Simulation summary

Within DFT-PBEsol, BaCaSnBiO6 in F-43m (at 9 GPa) is found to have a volume per atom of 14.1 Å³ per atom.